amorphous In-Ga mixed oxide with a molar In-to-Ga ratio of 2:1, Ga atom (neighbours O at 1.82, 1.82, 1.85 and 1.95 Å; nearest metal In at 3.04 Å; 3.04 Å from the defect) at interstitial H (charge +1; as a hydroxyl; nearest metals In at 2.5 Å, In at 2.5 Å, In at 2.6 Å, In at 2.9 Å and Ga at 3.0 Å)
functional: r2SCAN ΔSCF
remark: not checked against measurements; a learned potential made the glass; without the cell's charged background, about 0.2 eV higher per unit of positive charge
Ga 2p chemical shift in binding energy, referenced to the average of all Ga sites in the defect-free film: -0.30 eV

amorphous InGaZnO_x (In/Ga/Zn molar ratio 1/2/1), Ga atom (neighbours O at 1.75, 1.79 and 1.83 Å; nearest metal Zn at 2.59 Å; 2.38 Å from the defect) at an O vacancy (charge +2; the missing O was bonded to 2 In and 1 Ga; nearest metals Ga at 2.4 Å, In at 2.4 Å, In at 2.4 Å, Zn at 3.0 Å and In at 3.6 Å)
functional: HSE06 ΔSCF on r2SCAN geometries
remark: not checked against measurements; a learned potential made the glass; without the cell's charged background, about 0.2 eV higher per unit of positive charge
Ga 2p chemical shift in binding energy, referenced to the average of all Ga sites in the defect-free film: 1.26 eV

amorphous InGaZnO_x (In/Ga/Zn molar ratio 1/4/1), Ga atom (with a share of the trapped electrons; neighbours O at 1.85, 1.87 and 1.92 Å; nearest metal In at 2.67 Å; 1.46 Å from the defect) at an O vacancy holding one H (charge -1; as H on metal; the missing O was bonded to 1 In, 1 Ga and 1 Zn; nearest metals Ga at 1.5 Å, In at 1.8 Å, Zn at 2.3 Å, In at 3.4 Å and Ga at 3.6 Å)
functional: LAK ΔSCF on r2SCAN geometries
remark: not checked against measurements; a learned potential made the glass; metals trap two of the electrons, and in HSE06 such forms are almost never as stable as charge +1; without the cell's charged background, about 0.2 eV higher per unit of positive charge
Ga 2p chemical shift in binding energy, referenced to the average of all Ga sites in the defect-free film: -0.87 eV

amorphous Ga-Zn mixed oxide with a molar Ga-to-Zn ratio of 5:1, Ga atom (neighbours O at 1.87, 1.87 and 1.95 Å; H at 1.57 Å; nearest metal Ga at 3.01 Å; 1.57 Å from the defect) at an O vacancy holding two H (charge +2; as one H on metal and a hydroxyl; the missing O was bonded to 2 Ga and 1 Zn; nearest metals Ga at 1.8 Å, Ga at 2.1 Å, Zn at 2.5 Å, Ga at 2.9 Å and Ga at 3.1 Å)
functional: LAK ΔSCF on r2SCAN geometries
remark: not checked against measurements; a learned potential made the glass; without the cell's charged background, about 0.2 eV higher per unit of positive charge
Ga 2p chemical shift in binding energy, referenced to the average of all Ga sites in the defect-free film: 0.50 eV

amorphous Ga-Zn oxide (Ga:Zn = 1:1), Ga atom (neighbours O at 1.84, 1.85 and 1.93 Å; H at 1.71 Å; nearest metal Ga at 2.86 Å; 1.71 Å from the defect) at an O vacancy holding two H (charge +2; as one H on metal and a hydroxyl; the missing O was bonded to 2 Ga and 1 Zn; nearest metals Ga at 1.9 Å, Ga at 1.9 Å, Ga at 3.5 Å, Zn at 3.8 Å and Ga at 3.8 Å)
functional: LAK ΔSCF on r2SCAN geometries
remark: not checked against measurements; a learned potential made the glass; includes a lasting rearrangement of the glass; without the cell's charged background, about 0.2 eV higher per unit of positive charge
Ga 2p chemical shift in binding energy, referenced to the average of all Ga sites in the defect-free film: 0.68 eV

β-Ga₂O₃(2̄01) capped with amorphous Al₂O₃, Ga atom (bonded to 5 O at 1.90 to 2.04 Å; 2.2 Å from the defect's centre; 2.3 Å into the β-Ga2O3 from the interface) at an O vacancy (charge +2; 0.8 Å into the β-Ga2O3 from the interface) in a stack
functional: PBEsol ΔSCF on HSE06 geometries
remark: atoms' shifts narrowly missed their lab check; one small model of the interface; the glass has partly ordered; includes a wider rearrangement of the stack
Ga 2p core-level shift relative to the same atom in the defect-free structure: 0.84 eV
Ga 2p chemical shift due to initial-state effects, relative to the same atom in the defect-free system: 0.90 eV
ΔEB^final(Ga 2p), screening term only, vs. the same atom without the defect: -0.06 eV

amorphous In-Ga-Zn oxide (In:Ga:Zn = 2:1:3), Ga atom (neighbours O at 1.87, 1.93, 1.95, 1.96 and 1.98 Å; nearest metal Zn at 2.87 Å), defect-free, quenched sample 3
functional: LAK ΔSCF on r2SCAN geometries
remark: not checked against measurements; a learned potential made the glass
Ga 2p chemical shift in binding energy, referenced to the average of all Ga sites in the defect-free film: -0.20 eV